First-principles data

ThSn6Ru4Te6 in R-3, No. 148 by DFT-PBEsol -> magnetic moment 0.00 Bohr magnetons per atom
CsMgAl2F9 in C2/c, No. 15 by DFT (r2SCAN) -> magnetic moment 0.00 Bohr magnetons per atom
Zn3MoO4 in P42/mmc by r2SCAN+U -> magnetic moment 0.00 Bohr magnetons per atom
Na4TeBr2 in Cmmm, No. 65 by DFT (r2SCAN) -> magnetic moment 0.00 Bohr magnetons per atom
Cs2SnSb2 in Ibam, No. 72 by DFT (r2SCAN) -> magnetic moment 0.00 Bohr magnetons per atom
In4Sn(PF6)4Cl2 in C2, No. 5 by r2SCAN+rVV10 -> magnetic moment 0.00 Bohr magnetons per atom
K11Bi5O12 in Cm, No. 8 by r2SCAN+rVV10 -> magnetic moment 0.00 Bohr magnetons per atom
LiNiH3 in Pm-3m, No. 221 by DFT-PBEsol -> magnetic moment 0.00 Bohr magnetons per atom
Sr2Mg2As3 in C2/m, No. 12 by r2SCAN+rVV10 -> magnetic moment 0.00 Bohr magnetons per atom
MoSe2 in R3m by HSE06+D3 -> magnetic moment 0.00 Bohr magnetons per atom
Sc18CO6N11 in Pmm2, No. 25 by DFT (r2SCAN) -> magnetic moment 0.00 Bohr magnetons per atom
HfWN3 in R-3, No. 148 by DFT-PBEsol -> magnetic moment 0.00 Bohr magnetons per atom
Bi4CuGeIr7Te3Se8 in R3 by DFT (r2SCAN) -> magnetic moment 0.00 Bohr magnetons per atom
ZrOsSb in F-43m by DFT (r2SCAN) -> magnetic moment 0.00 Bohr magnetons per atom
Li2Ca3N6 in P63/mcm, No. 193 by DFT (r2SCAN) (remark: the magnetic order is undecided) -> magnetic moment 0.03 Bohr magnetons per atom
monoclinic double perovskite Sr2CaMoO6 by DFT (r2SCAN) -> magnetic moment 0.00 Bohr magnetons per atom
AlGeSi3Te in R-3m, No. 166 by r2SCAN+rVV10 -> magnetic moment 0.00 Bohr magnetons per atom
TaW7 in Im-3m, No. 229 by DFT (r2SCAN) -> magnetic moment 0.00 Bohr magnetons per atom
Cu3ZnGa3 in R3m, No. 160 by DFT (r2SCAN) -> magnetic moment 0.00 Bohr magnetons per atom
In4SCl3 in Pm-3m, No. 221 by r2SCAN+rVV10 -> magnetic moment 0.00 Bohr magnetons per atom
PbBiTe2I in P21/m, No. 11 by HSE06+D3 -> magnetic moment 0.00 Bohr magnetons per atom
pyrochlore La2Ti2O7 in Fd-3m by hybrid DFT (HSE06) -> magnetic moment 0.00 Bohr magnetons per atom
Ba2Hg in I4/mmm, No. 139 by DFT-PBEsol -> magnetic moment 0.00 Bohr magnetons per atom
MgVSiO4 in Pnma, No. 62 by r2SCAN+U -> magnetic moment 0.00 Bohr magnetons per atom